Simulation summary

Task: estimate the r2SCAN+D3(BJ) result for ZrTaSnS6 (P3m1).
Answer: density 4.980 g/cm^3, mean NN distance 2.530 Å, unit-cell edge length a 3.565 Å, cell parameter along the c axis 17.67 Å and average distance from the S site to its 3 nearest neighbors 2.530 Å

Q: What does PBEsol give for orthorhombic Sc2Fe2Al (Immm)?
A: The density is 4.866 g/cm^3, the mean NN distance is 2.443 Å, the unit-cell edge length a is 3.974 Å, the unit cell dimension b is 5.112 Å, the cell parameter along the c axis is 7.679 Å and the average distance from the Fe site to its 10 nearest neighbors is 2.649 Å.

Q: What does r²SCAN give for tetragonal CsRb3S2 (P-4m2)?
A: The density is 3.076 g/cm^3, the mean NN distance is 3.401 Å, the unit-cell edge length a is 5.573 Å, the cell parameter along the c axis is 7.881 Å and the average distance from the S site to its 8 nearest neighbors is 3.413 Å.

Q: What does r²SCAN give for rhombohedral Ba2SrB2O6 (R-3m)?
A: The density is 4.823 g/cm^3, the mean NN distance is 1.748 Å, the unit-cell edge length a is 5.522 Å, the cell parameter along the c axis is 18.77 Å and the average distance from the Sr site to its 6 nearest neighbors is 2.467 Å.

Q: What does r²SCAN give for cubic TaRh2Zn (Fm-3m)?
A: The density is 12.87 g/cm^3, the mean NN distance is 2.666 Å, the unit-cell edge length a is 6.156 Å and the average distance from the Ta site to its 8 nearest neighbors is 2.666 Å.

Task: estimate the r²SCAN result for cubic HfZr3Zn4 (Im-3m).
Answer: density 8.153 g/cm^3, mean NN distance 2.869 Å, unit-cell edge length a 6.625 Å and average distance from the Zr site to its 12 nearest neighbors 3.016 Å

Q: What does r²SCAN give for CuAgHgSnSe4 (I-4)?
A: The density is 6.355 g/cm^3, the mean NN distance is 2.493 Å, the unit-cell edge length a is 6.009 Å, the cell parameter along the c axis is 11.68 Å, the average nearest-neighbor distance around Cu (CN = 4) is 2.403 Å and the average nearest-neighbor distance around Ag (CN = 4) is 2.641 Å.

Task: estimate the r2SCAN+rVV10 result for monoclinic PtPdTe4 (P21/c).
Answer: density 9.281 g/cm^3, mean NN distance 2.721 Å, unit-cell edge length a 6.640 Å, unit cell dimension b 6.623 Å, cell parameter along the c axis 6.608 Å and lattice parameter β (conventional cell) 90.81 degrees

Task: estimate the r²SCAN result for monoclinic K2Na2ThS4 (C2/m).
Answer: density 2.971 g/cm^3, mean NN distance 2.830 Å, unit-cell edge length a 14.86 Å, unit cell dimension b 4.315 Å, cell parameter along the c axis 10.57 Å and lattice parameter β (conventional cell) 127.0 degrees

Q: What does r²SCAN give for orthorhombic Cd2Be2S3Se (Amm2)?
A: The density is 4.319 g/cm^3, the mean NN distance is 2.267 Å, the unit-cell edge length a is 3.741 Å, the unit cell dimension b is 7.562 Å, the cell parameter along the c axis is 11.36 Å and the average nearest-neighbor distance around Be (CN = 4) is 2.196 Å.

Q: What does r2SCAN+rVV10 give for trigonal ZrPtS3Te (P3m1)?
A: The density is 6.208 g/cm^3, the mean NN distance is 2.532 Å, the unit-cell edge length a is 3.653 Å, the cell parameter along the c axis is 11.80 Å and the average distance from the Pt site to its 6 nearest neighbors is 2.415 Å.

Experiment gives CuO (tenorite, C2/c) a density of 6.51 g/cm³ (calculated from unit cell).
Q: What does r²SCAN give for CuO (P3m1)?
A: The density is 5.942 g/cm^3, the mean NN distance is 1.921 Å, the unit-cell edge length a is 3.131 Å, the cell parameter along the c axis is 13.09 Å and the average distance from the Cu site to its 4 nearest neighbors is 1.933 Å.

Q: What does HSE06 give for tetragonal K2SrMgBi2 (P-4m2)?
A: The density is 4.256 g/cm^3, the mean NN distance is 3.363 Å, the unit-cell edge length a is 5.251 Å, the cell parameter along the c axis is 8.605 Å and the average distance from the K site to its 13 nearest neighbors is 4.097 Å.

Q: What does r²SCAN give for orthorhombic FeNiCo2Ge8 (Immm)?
A: The density is 6.732 g/cm^3, the mean NN distance is 2.285 Å, the unit-cell edge length a is 6.340 Å, the unit cell dimension b is 7.939 Å, the cell parameter along the c axis is 7.972 Å and the average nearest-neighbor distance around Fe (CN = 6) is 2.280 Å.

Q: What does r²SCAN give for orthorhombic La3Y3In3Mg2Al (Imm2)?
A: The density is 5.393 g/cm^3, the mean NN distance is 3.254 Å, the unit-cell edge length a is 5.420 Å, the unit cell dimension b is 16.36 Å, the cell parameter along the c axis is 7.663 Å and the average distance from the In site to its 14 nearest neighbors is 3.552 Å.

Task: estimate the r2SCAN+rVV10 result for monoclinic Hf2Mo2SSe5Te2 (Pm).
Answer: density 7.259 g/cm^3, mean NN distance 2.578 Å, unit-cell edge length a 6.139 Å, unit cell dimension b 3.477 Å, cell parameter along the c axis 13.19 Å and lattice parameter β (conventional cell) 90.27 degrees

Measurements on Pt5InP (P4/mmm) find a = 3.93, c = 6.95 Å (tetragonal).
Q: What does r²SCAN give for tetragonal Pt5InP (P4/mmm)?
A: The density is 16.88 g/cm^3, the mean NN distance is 2.542 Å, the unit-cell edge length a is 3.963 Å, the cell parameter along the c axis is 7.025 Å and the average distance from the In site to its 12 nearest neighbors is 2.855 Å.

Task: estimate the r²SCAN result for VGe2 (I4/mmm).
Answer: density 7.502 g/cm^3, mean NN distance 2.638 Å, unit-cell edge length a 3.259 Å, cell parameter along the c axis 8.177 Å and average distance from the V site to its 10 nearest neighbors 2.677 Å

Q: What does r²SCAN give for hexagonal Cu6GaGe (P-6m2)?
A: The density is 8.864 g/cm^3, the mean NN distance is 2.567 Å, the unit-cell edge length a is 5.210 Å, the cell parameter along the c axis is 4.173 Å and the average distance from the Ga site to its 12 nearest neighbors is 2.592 Å.

Task: estimate the r²SCAN result for rhombohedral PdNiSn4 (R-3m).
Answer: density 8.276 g/cm^3, mean NN distance 2.712 Å, unit-cell edge length a 4.498 Å, cell parameter along the c axis 21.98 Å and average distance from the Pd site to its 8 nearest neighbors 2.788 Å

Task: estimate the PBEsol result for monoclinic K2Au2ICl3 (Cm).
Answer: density 3.986 g/cm^3, mean NN distance 2.510 Å, unit-cell edge length a 13.64 Å, unit cell dimension b 5.370 Å, cell parameter along the c axis 8.051 Å and lattice parameter β (conventional cell) 94.64 degrees

When LiTaO3 (trigonal, R3c) is measured, the density is 7.454 g/cm³ (298 K, X-ray density).
Q: What does HSE06 give for orthorhombic LiTaO3 (Cmmm)?
A: The density is 6.123 g/cm^3, the mean NN distance is 1.962 Å, the unit-cell edge length a is 5.641 Å, the unit cell dimension b is 11.59 Å, the cell parameter along the c axis is 3.912 Å and the average distance from the Li site to its 12 nearest neighbors is 2.781 Å.

Task: estimate the PBEsol result for rhombohedral Tb2B (R-3m).
Answer: density 7.815 g/cm^3, mean NN distance 2.535 Å, unit-cell edge length a 3.674 Å, cell parameter along the c axis 17.92 Å and average distance from the Tb site to its 3 nearest neighbors 2.535 Å

Q: What does r²SCAN give for orthorhombic Sc4CuAgGa6 (Fmm2)?
A: The density is 6.080 g/cm^3, the mean NN distance is 2.618 Å, the unit-cell edge length a is 6.510 Å, the unit cell dimension b is 8.649 Å, the cell parameter along the c axis is 14.93 Å and the average nearest-neighbor distance around Cu (CN = 3) is 2.403 Å.